First-principles data

| formula | space group | case | functional | remark | result | measured |
|---|---|---|---|---|---|---|
| cubic SnCo16Si15 | Fm-3m | - | r²SCAN | - | modulus of rigidity 64 GPa; Young modulus 174 GPa | - |
| MnNi3Ga | C2/m | - | r²SCAN | - | formation energy per atom -0.3 eV atom⁻¹ | - |
| BaAl4 | I4/mmm | - | GGA-PBEsol | - | bulk modulus B 55 GPa | - |
| tetragonal Ga3NiSr | I4mm | - | r²SCAN | - | mean atomic volume 19 Å3/atom | - |
| AgZn2BO4 | I-42m | - | r²SCAN | - | volumetric mass density 6.25 g cm⁻³; signed distance to the hull of all other phases (positive above) 45 meV/atom; energy of cohesion 4.52 eV atom⁻¹ | - |
| rhombohedral IrAgS2 | R-3m | - | r2SCANh | - | mean atomic volume 20 Å3/atom | - |
| tetragonal Al5Mn2Sc(116) | I4/mmm | - | r²SCAN | - | vacuum work function 4.1 eV | - |
| orthorhombic In4S3 | Pnnm | - | r2SCAN+rVV10 | - | formation energy per atom -0.6 eV atom⁻¹ | - |
| trigonal HgSbP(01-13) | P3m1 | - | r2SCAN+rVV10 | perhaps lowered by a distortion | surface energy σ 0.4 J m-2 | - |
| hexagonal AlSc4N3 | P63/mmc | - | HSE | - | computed band gap 0.0 eV | - |
| L10 NiPt | P4/mmm | - | r²SCAN | - | bulk modulus B 234 GPa | - |
| orthorhombic GaCuTeS(102) | I212121 | - | r²SCAN | on (102), C next to Ga, H to S | DFT-r2SCAN energy of side-by-side CH4 dissociation products 0.04 eV | - |
| monoclinic YbBa15O4F24 | Cm | - | PBE0 | - | computed band gap 2.4 eV | - |
| rhombohedral ZnK4As2 | R-3m | - | r²SCAN | - | net magnetic moment μ 0.0 μ_B/atom | - |
| monoclinic TaSmO4(010) | C2/c | - | HSE06, as a correction to r2SCAN | 4f levels left out | E_vac − EC (HSE06) 2.67 eV; ionization energy I from DFT-HSE06 8.35 eV | - |
| BiSc3Te2 | R-3m | - | r2SCAN+rVV10 | - | bulk modulus B 68 GPa | - |
| Co4Zn | I4/m | - | r²SCAN | - | bulk modulus B 177 GPa | - |
| hexagonal Tc3Zr3SiP2 | P-62m | - | r²SCAN | - | net magnetic moment μ 0.0 μ_B/atom | - |
| orthorhombic ZrGa2O5 | Cmcm | - | r²SCAN | - | equilibrium crystal shape (ECS) elongation 1.08; flatness of the equilibrium crystal habit 1.14; surface area fraction of the dominant form on the equilibrium crystal shape 57 %; weighted surface energy γ̄ (Wulff shape) 1.03 J m-2; formation energy ΔEf for a 5 nm crystallite -2.503 eV atom⁻¹; sphericity of the Wulff shape 0.874 | - |
| monoclinic Ga3InO6 | Cm | - | B3LYP | - | formation energy per atom -1.8 eV atom⁻¹ | - |
| tetragonal Fe3B | I-4 | - | r²SCAN | - | largest atom-resolved magnetic moment 2.65 Bohr magnetons; magnetization 2.16 T; Fermi-level spin polarization magnitude 32 %; energy of the lowest non-ferromagnetic order relative to the ferromagnetic state 126 meV per magnetic atom | saturation magnetisation = 1.62 T (tetragonal, 298 K) |
| rhombohedral Be2Ni7Er3 | R-3m | - | r²SCAN | 4f moments left out | net magnetic moment μ 0.0 μ_B/atom | - |
| monoclinic HgAg2GeTe2S2 | C2 | interstitial Ni (Ni(i)) | r2SCAN+rVV10, against HSE06's band edges | - | defect donor level below the conduction band edge 0.22 eV; deepest defect level measured from the nearest band edge 0.34 eV | - |
| monoclinic RbSbSe2 | C2/c | - | r2SCAN+rVV10 | - | computed band gap 1.6 eV | - |
| sinoite (Si2ON2) | - | neutral O vacancy (V(O)), O-rich conditions | r²SCAN | - | E_form 5.9 eV | - |
| monoclinic Ti3Pb2O8 | C2/m | - | HSE | - | computed band gap 2.8 eV | - |
| Li7TaO6 | R3 | - | r²SCAN | - | mean atomic volume 9 Å3/atom | - |
| tetragonal BeCdTe2(102) | I-42d | - | r2SCAN+rVV10 | - | ionisation energy 5.5 eV | - |
| rhombohedral ZnCd4Se5 | R3m | - | r2SCAN+rVV10 | - | volumetric mass density 5.56 g cm⁻³; signed distance to the hull of all other phases (positive above) 17 meV/atom; energy of cohesion 2.77 eV atom⁻¹ | - |
| β-As2Te3 | R-3m | - | G0W0 with spin-orbit coupling | - | computed band gap 0.3 eV | As2Te3 (amorphous): optical gap = 0.83 eV (298 K, Tauc gap) |
| Li2MgSiO4 | Pc | - | HSE | - | computed smallest direct gap 7.04 eV | - |
| tetragonal Ga4GeSb2Se | I-42m | - | r2SCAN+rVV10 | - | mean atomic volume 26 Å3/atom | - |